Calculated properties

La2Ga5Al [Amm2]; DFT (r2SCAN); shear modulus 44.5 GPa; E 110 GPa; Poisson's ratio σ 0.23; crystal density 6.24 g cm⁻³; bulk modulus 68.7 GPa; universal anisotropy index A^U 0.42
tetragonal AgBaIn₂Sn [I4mm]; DFT (r2SCAN); interband contribution to ε2 at 0.5 eV 54; interband contribution to ε2 at 0.75 eV 22; interband contribution to ε2 at 1 eV 12; interband contribution to ε2 at 1.25 eV 22; interband contribution to ε2 at 1.5 eV 26; interband contribution to ε2 at 2 eV 25
orthorhombic ScY₃ [Imm2]; DFT (r2SCAN); 4d orbital population per Y atom (occupied states) 2.1; occupied Y 4d band center relative to the Fermi level -1.00 eV; 3d orbital population per Sc atom (occupied states) 1.7; occupied Sc 3d band center relative to the Fermi level -0.81 eV
CsZnMnCl5 [C2/c]; r2SCAN+U+rVV10; electron effective mass at 10° from c* 0.48 mₑ; electron effective mass along the b axis 0.51 mₑ; electron effective mass in a direction tilted 10 degrees from the a axis 0.64 mₑ
tetragonal Ba₂Cu₃ErO₆ [P4/mmm]; r2SCAN+U; 2p orbital population per O atom (occupied states) 5.2; mean energy of the filled oxygen 2p states measured from the valence band edge -2.71 eV
orthorhombic AlIr₄Ti₃ [Pmma]; DFT (r2SCAN); computed band gap including spin-orbit coupling 0.00 eV
trigonal H₃K₂Na [P3̄m1]; DFT (r2SCAN); in-plane (ab) hole effective mass 5.2 mₑ; mh* (∥ c) 4.2 mₑ
orthorhombic Ga₃Hf₃Ru [Cmcm]; DFT (r2SCAN); 4p orbital population per Ga atom (occupied states) 2.4; occupied Ga 4p band center relative to the Fermi level -3.17 eV
ScPtP [P-6m2]; DFT (r2SCAN); perceptual lightness L* 71; CIELAB a* (+ red, − green) -3; CIELAB b* -2; colour coordinate C* (CIELAB) 4
orthorhombic NSc₂Zn [Cmcm]; DFT (r2SCAN); partial DOS of Sc 3d states at EF per eV and Sc atom 0.71; partial DOS of Zn 3d states at EF per eV and Zn atom 0.010; partial DOS of N 2p states at EF per eV and N atom 0.036
tetragonal Pd₂Zn [I4/mmm]; DFT (r2SCAN); bulk modulus K 167 GPa
monoclinic Br₄MnNaTl [P2₁/m]; hybrid DFT (HSE06); computed minimum direct band gap 4.56 eV; computed band gap including spin-orbit coupling 4.15 eV
cubic La₄PS₃ [Pm3̄m]; r2SCAN+rVV10; occupied S 3p band center relative to the Fermi level -4.56 eV
triclinic CH₈N₁₀ [P1̄]; r2SCAN+rVV10; electron effective mass m* 9.00 mₑ
Li2EuGeSe3S [Cm]; r2SCAN shifted to the HSE06 gap; 589 nm refractive index for polarization 25° off the c-axis 2.48; 589 nm refractive index along an indicatrix axis inclined at 64° to a 2.52; b-axis refractive index at 589 nm 2.57
rhombohedral AlS₃Y [R3̄]; DFT (r2SCAN); mean Bader atomic volume of yttrium 14.5 Å^3; mean Bader atomic volume of aluminum 4.9 Å^3; mean Bader atomic volume of sulfur 28.7 Å^3
tetragonal FeIr₂Rh [P4/mmm]; DFT (r2SCAN); Re εr at 633 nm wavelength -22; ε″(633 nm) 40
Na2CeAu2Se4 [C2/m]; DFT (r2SCAN); N(EF) including spin-orbit coupling 0.65 per eV per atom
Cr5Si3 [I4/mcm]; DFT (r2SCAN); 3d orbital population per Cr atom (occupied states) 5.3; occupied Cr 3d band center relative to the Fermi level -2.37 eV; 3p orbital population per Si atom (occupied states) 2.9; occupied Si 3p band center relative to the Fermi level -4.36 eV
GdHfN2 [R-3m]; DFT (r2SCAN); magnitude of e²qQ/h at the Hf site 379 MHz; highest ν_NQR(Hf) 81.3 MHz; Vzz at the N nucleus -0.18 ×10²¹ V/m²; EFG asymmetry parameter η at the N site 0.16; magnitude of e²qQ/h at the N site 0.089 MHz; highest ν_NQR(N) 0.071 MHz
LaScZrIr2 [I-4m2]; DFT (r2SCAN); interband contribution to ε2 at 0.5 eV 78; interband contribution to ε2 at 0.75 eV 37; interband contribution to ε2 at 1 eV 26; interband contribution to ε2 at 1.25 eV 23; interband contribution to ε2 at 1.5 eV 28; interband contribution to ε2 at 2 eV 20
monoclinic BeF₄Yb [P2₁/c]; DFT (r2SCAN); shear modulus 34.3 GPa; E 89.7 GPa; Poisson's ratio σ 0.31; crystal density 6.12 g cm⁻³; bulk modulus 77.5 GPa; universal anisotropy index A^U 0.62
SrY2S4 [Cmcm]; r2SCAN + spin-orbit coupling; VB spin splitting 0.00 meV; valence-band spin-splitting coefficient α 0.00 eV Å; CB spin splitting 0.00 meV; SOC-induced spin-splitting parameter α (conduction band) 0.00 eV Å
Tm2In [P63/mmc]; DFT (r2SCAN); plasma frequency 3.21 eV; root-mean-square Fermi velocity 3.23 ×10⁵ m/s; product of electrical resistivity ρ and carrier mean free path λ 17.4 ×10⁻¹⁶ Ω m²; minimum plasma frequency 2.83 eV; largest principal value of ωp 3.86 eV; ρλ product along the best axis 11.9 ×10⁻¹⁶ Ω m²
orthorhombic BaDy₂Se₄ [Pnma]; r2SCAN+rVV10; electron effective mass mn* (density of states) 0.54 mₑ; effective density of states in the conduction band at 300 K 9.9e+18 cm⁻³; gap to the next-higher conduction band 0.25 eV; hole effective mass 0.73 mₑ; hole density-of-states effective mass 1.1 mₑ; effective DOS Nv (T = 300 K) 3e+19 cm⁻³
Ca16Fe5Ti11O47 [P1]; r2SCAN+U; shortest Ti–O distance 1.79 Å; shortest Fe–O distance 1.84 Å; shortest Ca–O distance 2.28 Å
hexagonal AlMn₃Ta₂ [P6₃/mmc]; DFT (r2SCAN); partial DOS of Ta 5d states at EF per eV and Ta atom 0.53; partial DOS of Mn 3d states at EF per eV and Mn atom 0.48; partial DOS of Al 3p states at EF per eV and Al atom 0.12
rhombohedral Mg₃MnNi₃O₈ [R3̄m]; hybrid DFT (HSE06); maximum magnitude of the atomic-sphere moment μ(Mn) 2.69 Bohr magnetons; maximum magnitude of the atomic-sphere moment μ(Ni) 1.71 Bohr magnetons; maximum magnitude of the atomic-sphere moment μ(O) 0.12 Bohr magnetons
monoclinic C₁₄H₁₂MnN₂O₆ [P2₁/c]; r2SCAN+rVV10 shifted to the HSE06 gap; 589 nm refractive index for polarization 17° off the c-axis 1.55; b-axis refractive index at 589 nm 1.90; 589 nm refractive index along an indicatrix axis inclined at 17° to a 2.36
tetragonal AlGa₂Mg₂ [P4/mbm]; DFT (r2SCAN); Vzz at the Mg nucleus 0.64 ×10²¹ V/m²; EFG asymmetry parameter η at the Mg site 0.08; magnitude of e²qQ/h at the Mg site 3.08 MHz; highest ν_NQR(Mg) 0.924 MHz; Vzz at the Al nucleus 2.10 ×10²¹ V/m²; EFG asymmetry parameter η at the Al site 0.00
monoclinic GeIrTe [P2₁/c]; DFT (r2SCAN); 5s orbital population per Te atom (occupied states) 1.8; mean energy of the filled tellurium 5s states measured from the valence band edge -11.81 eV; 5p orbital population per Te atom (occupied states) 4.0; mean energy of the filled tellurium 5p states measured from the valence band edge -3.63 eV
monoclinic Ag₂Se₆TiV₂ [C2/m]; DFT (r2SCAN); Ti magnetic moment 0.15 Bohr magnetons; V magnetic moment 1.88 Bohr magnetons